Relaxed structures from a DFT study of GaAlAs2 (P-4m2) with Se on 3.12% of the As sites (6.8×10²⁰ cm⁻³); ordered alloy, periodic array of neutral dopants, at the undoped r2SCAN lattice

They can include metastable forms, forms that only their symmetry keeps from distorting, and reference structures, such as a clean host or a free molecule. Many lattices were held, and may come from another functional.

A doped cell (16 Al, 31 As, 16 Ga and 1 Se atoms), relaxed in r2SCAN on the undoped crystal's lattice:
64
Lattice="8.0284 8.0284 0 -8.0284 8.0284 0 0 8.0284 11.3381" pbc="T T T"
Ga -4.003 8.026 0
Ga 4.004 8.026 0.001
Ga -4.004 12.049 0
Ga 4.003 12.051 0.001
Se 0 2.01 1.425
As -4.015 6.024 1.423
As 0 6.042 1.44
As 4.015 6.023 1.422
As -4.025 10.038 1.417
As 0 10.038 1.429
As 4.025 10.039 1.416
As 0 14.037 1.439
Al -2.016 6.027 2.836
Al 2.017 6.026 2.835
Al -2.012 10.036 2.835
Al 2.012 10.036 2.835
Al -2.015 14.047 2.836
Al 2.015 14.048 2.836
Al -5.981 10.036 2.876
Al 5.981 10.036 2.876
As -2.009 8.031 4.241
As 2.009 8.03 4.24
As -6.03 12.049 4.244
As -2.009 12.042 4.24
As 2.008 12.042 4.24
As 6.031 12.049 4.244
As -1.998 16.052 4.246
As 1.998 16.052 4.246
Ga -4.011 8.034 5.668
Ga 0 8.029 5.662
Ga 4.011 8.034 5.667
Ga -4.011 12.042 5.667
Ga 4.011 12.041 5.666
Ga 0 12.05 5.661
Ga 0 16.061 5.681
Ga 0 20.074 5.68
As 0 6.027 7.093
As -4.017 10.037 7.092
As 0 10.04 7.079
As 4.016 10.037 7.091
As 0 14.049 7.093
As -4.014 14.052 7.089
As 4.015 14.051 7.088
As 0 18.068 7.099
Al -2.002 10.037 8.484
Al 2.002 10.037 8.484
Al -6.021 14.046 8.497
Al 6.021 14.046 8.497
Al -2.008 14.056 8.497
Al 2.008 14.056 8.496
Al -2.01 18.065 8.504
Al 2.009 18.065 8.504
As -2.026 12.039 9.903
As 2.025 12.038 9.903
As -6.003 16.064 9.903
As -2.005 16.057 9.91
As 2.006 16.057 9.911
As 6.003 16.064 9.904
As -2.005 20.073 9.911
As 2.006 20.073 9.911
Ga -0.001 12.17 11.255
Ga 0.001 16.07 11.332
Ga 0.001 20.064 11.333
Ga 0 23.969 11.258
